Calculated properties

At the HSE level, KVOSe (Pmm2) shows a net moment of 0.50 μB per atom.